Within LDA, In substituting for Ge (site 12 of 12) in SnGe12Si3 [Pm] (1 in 24) (remark: doubtful: it includes the strain energy of another functional's geometry) is found to have a substitution energy of 0.88 eV.
Within MS0, a neutral vacant Ti site (Va(Ti)) (site 4 of 4) in Al₁₁NbTi₄ [P4mm] (64-atom cell, μi = μi(pure element)) (remark: doubtful: it includes the strain energy of another functional's geometry) is found to have a formation energy of 1.98 eV.
The (101) face of Ga₄Mn₂Y [I4/mmm] (film 12.1 angstroms in thickness) was studied in HSEsol (remark: doubtful: it includes the strain energy of another functional's geometry), where its surface energy equals 0.92 J/m².
Within GGA-PBEsol, CoSc₂Si₂ [C2/m] is found to have a formation energy of -0.91 eV per atom.
ScHI2 [R3m] was studied in rVV10, where its volume equals 24.1 Å³ per atom.
Within r2SCAN+D3(BJ)-ATM, the (010) face of RbFrO₄ [C2/m] (film 8.5 angstroms in thickness) is found to have a density of states within about 0.2 eV of the Fermi level of 1.901 states/eV per atom.
Within PET-OMat-S (machine-learned potential), a substitutional Pt impurity at the Rh site (Pt(Rh)) (next to 1 Au and 6 La) in AuCoRh₂La₆ [R3] (1 in every 8 substituted) is found to have a substitution energy of -0.73 eV.
Within HSE06+D3, a sheet of Mg3Sn5O8 [Cmm2] (2 layers) is found to have a cleavage energy of 0.30 J/m².